[harmonic transition-state theory on rev-vdW-DF2] the reaction Ti(CH3CH(CH3)O)3(NH2)* → Ti(CH3CH(CH3)O)3(NH)* + H* on N/Ti-terminated TiN(100) (remark: this method missed its lab check on barriers): log10 kf(200 °C) in s⁻¹ = -0.4, log10 kf(300 °C) in s⁻¹ = 1.9, log10 kf(400 °C) in s⁻¹ = 3.6, log10 of the reverse rate constant in s⁻¹ at 300 °C, per site at unit coverages = 8.0
[LAK on r2SCAN geometries] amorphous multicomponent oxide with In, Ga and Zn cations in a mole ratio of 2:3:1, O atom (neighbours Ga at 1.83 Å (which has 4 O), Zn at 1.96 Å (3 O), In at 2.08 Å (6 O); 3.22 Å from the defect) at an O vacancy (charge +1; the missing O was bonded to 1 In, 1 Ga and 2 Zn; nearest metals Zn at 1.9 Å, Zn at 1.9 Å, Ga at 2.0 Å, In at 2.4 Å and In at 3.3 Å) (remark: not checked against measurements; a learned potential made the glass; the structure isn't a minimum in HSE06; this form is never the stable one in HSE06): ¹⁷O Fermi contact term = -58.2 MHz, smallest-magnitude principal component of the oxygen-17 hyperfine interaction = -49.7 MHz, intermediate-magnitude principal value of the ¹⁷O hyperfine tensor = -49.8 MHz, principal ¹⁷O hyperfine coupling constant of largest magnitude = -75.0 MHz
[transition-state theory on rev-vdW-DF2//r2SCAN+rVV10] Si(100)-(2×1):H with one H per dimer atom, reaction AsH3 → AsH2* + H* (opening one of the surface's Si-Si bonds), 1.18 nm² slab cell, gas phase at 10 Pa (remark: this method missed its lab check on sticking probabilities): Arrhenius activation energy of the reaction from the adsorbed state at 250 °C = 1.68 eV, log k (base 10, k in s⁻¹) for the surface reaction from the adsorbed state at 250 °C = -4.5, base-10 logarithm of the reverse rate coefficient in s⁻¹ at 250 °C = -5.9, log10 of the reaction probability per surface collision at 250 °C = -18.1
[rev-vdW-DF2] surface reaction Si2H6* + Br* → SiH3SiH2* + HBr* on the Si-terminated (111) surface of C54 TiSi2 (remark: this method missed its lab check): energy barrier measured from the isolated adsorbed reactants = 1.05 eV
[GGA-PBEsol] the Σ7 (321)[-111] symmetric tilt grain boundary in CsCl-type IrAl (remark: not checked against measurements): grain-boundary energy, γGB = 1.155 J/m2
[PBE0-D3(BJ)//ωB97X-D3(BJ)] gaseous GeH2MeCl, name: chloro(methyl)germane (remark: not checked against measurements; the ion is at best metastable): anion VDE = 2.08 eV
[rev-vdW-DF2//r2SCAN+rVV10] clean AlN(11-20), reaction Mg (adatom) + Al (top layer) → Mg (top layer) + Al (adatom) (an adatom's exchange into the top layer), 1.07 nm² cell (remark: not checked against measurements): energy change of the reaction = 0.57 eV
[r2SCAN-D4//ωB97X-D3(BJ)] gas-phase dissociative ionization e⁻ + HfCl(OMe)2 → Hf(OMe)2⁺ + Cl + 2 e⁻ (remark: not checked against measurements): 0 K thermochemical threshold energy = 11.36 eV
[r2SCAN-D4//ωB97X-D3(BJ)] gas-phase reaction Al(CH3)3 + SiH3OH → Al(OSiH3)(CH3)2 + CH4, second reactant: a molecular model of a lone silanol, in its smallest model; surface modeled: silica (remark: not checked against measurements): ΔH‡(298 K) relative to separated reactants on the singlet surface = -41.5 kJ/mol
[rev-vdW-DF2 on r2SCAN+rVV10 geometries] one Hf atom on free-standing monolayer 1H-WSe2 with one Se vacancy in the upper face (remark: the same calculation in r2SCAN+rVV10 missed its lab check): E_ads at the most favorable site, referenced to the isolated atom, positive for binding = 6.26 eV, energy at the penetration transition state, referenced to the free atom = -1.80 eV, energy relative to an adatom on the pristine sheet at its deepest site = -4.62 eV, energy change from an adatom on the pristine sheet to the transition state for crossing the sheet = -0.15 eV
[ωB97M-V//ωB97X-D3(BJ)] gas-phase DEA process e⁻ + Mg(NH2) → Mg + NH2⁻ (remark: not checked against measurements): 0 K thermochemical threshold energy = 1.06 eV
[rev-vdW-DF2] SiClF2 adsorbed on Si-terminated PtSi(011) (axes b < a < c): net charge of the adsorbed species by Bader analysis = -0.20 e, work function change upon adsorption at one adsorbate per 1.58 nm² = 0.23 eV, top harmonic vibrational frequency of the adsorbed species = 891 cm⁻¹
[rev-vdW-DF2] (CH3)3CN(ads) on Mo(110), cell cross-section 1.75 nm^2: Φ(θ = 0.6 nm⁻²) = 4.48 eV, q_Bader per adsorbate (average, 0.6 nm⁻²) = -0.92 e, Φ(θ = 1.1 nm⁻²) = 4.17 eV, q_Bader per adsorbate (average, 1.1 nm⁻²) = -0.93 e, Φ(θ = 1.7 nm⁻²) = 3.92 eV, q_Bader per adsorbate (average, 1.7 nm⁻²) = -0.94 e
[ωB97M-V//ωB97X-D3(BJ)] gas-phase dissociative ionization e⁻ + GeF4(OMe2) → GeF4 + Me2O⁺ + 2 e⁻ (remark: not checked against measurements): 0 K thermochemical threshold energy = 10.21 eV
[r2SCAN ΔSCF on r2SCAN+rVV10 geometries] gaseous 2,2,2-trifluoroethanol (CF3CH2OH), F atom (bonded to C; one of 3 alike), free molecule: vacuum-referenced F 1s core-level binding energy calibrated against one experimental peak = 694.18 eV, F 1s binding energy shift relative to F bonded to H in gas-phase HF = -0.13 eV, F 1s XPS shift due to initial-state effects, relative to H-bound F in HF vapor = 1.24 eV, final-state relaxation contribution to the F 1s chemical shift from fluorine bonded to hydrogen in the free HF molecule = -1.37 eV
[ωB97X-D3(BJ)] post-reactive complex in the gas-phase abstraction reaction of MoO2Cl2 with SiCl3 to give MoO2Cl and SiCl4, spin multiplicity 2: ΔS(298 K, 1 bar) relative to separated reactants = -154.2 J/(mol K), Hirshfeld fragment charge (first reactant) = -0.28 e, net unpaired spin population on the atoms from the first reactant = 0.97
[CCSD(T)//ωB97X-D3(BJ)] gaseous SnH2I2, name: dihydridodiiodotin (remark: not checked against measurements): vertical IP = 9.45 eV, adiabatic ionisation energy = 9.14 eV, AEA = 1.72 eV
[rev-vdW-DF2] Zn(C2H5)F(a) → Zn(C2H5)(a) + F(a) on the Ru(0001) facet (remark: this method missed its lab check): activation energy (Ea) relative to the adsorbed reactant state = 0.10 eV, transition-state energy referenced to the vapour-phase reactant = -1.37 eV
[PBE0-D3(BJ)//ωB97X-D3(BJ)] gaseous P(NMe2)3, name: tris(dimethylamino)phosphine (remark: not checked against measurements): vertical IP = 7.34 eV, adiabatic ionisation energy = 6.53 eV
[r2SCAN-D4//ωB97X-D3(BJ)] dissociative attachment process e + NbOF3 → O⁻ + NbF3 in the gas phase (remark: not checked against measurements; a ground state's spin is unsure): 0 K thermochemical threshold energy = 6.43 eV
[GGA-PBEsol] Ti_Si at the (112)[1-10] symmetric tilt grain boundary in C11b WSi2, solute coverage of one atom per 0.82 nm² (remark: not checked against measurements): Rice-Wang change in work of separation per solute atom, solute left in its as-cleaved position (negative if embrittling) = 0.68 eV
[r2SCAN+rVV10] rutile cell of 8 TiO2 formula units with substitution of 2 Sc for Ti and 2 F for O, lowest-energy configuration found, relaxed to zero stress, space group P1, parent rutile axes with a ≤ b (remark: not checked against measurements; the cell is polar, so this may be a frozen ferroelectric's response; undoped rutile TiO2 comes out much too soft; includes local shifts around the defects): ionic polarization P_ion (nominal charges) = 15.6 μC cm⁻²
[r2SCAN+rVV10] freestanding (-111)-oriented monoclinic ZrO2 (P21/c) thin film with a thickness of 8 cation layers, after in-plane lattice relaxation, areas referred to the as-cut slab, bare surfaces (remark: not checked against measurements): average nearest-neighbour bond length in cation plane 1 counted inwards from the surface (mean of upper and lower faces) = 2.119 Å, average nearest-neighbour bond length in cation plane 2 counted inwards from the surface (mean of upper and lower faces) = 2.140 Å, average nearest-neighbour bond length in cation plane 3 counted inwards from the surface (mean of upper and lower faces) = 2.139 Å, average nearest-neighbour bond length in cation plane 4 counted inwards from the surface (mean of upper and lower faces) = 2.140 Å
[LAK on r2SCAN geometries] InGaZnO4 quenched into the amorphous state at 3 K ps⁻¹, O atom (bonded to 2 In and 1 Ga; 3.07 Å from the defect) at interstitial H (charge +1; as a hydroxyl; nearest metals In at 2.5 Å, In at 2.7 Å, In at 2.7 Å, Zn at 2.7 Å and Ga at 2.7 Å) (remark: such values missed their lab check; a learned potential made the glass): ¹⁷O NMR quadrupolar coupling parameter C_Q = 4.39 MHz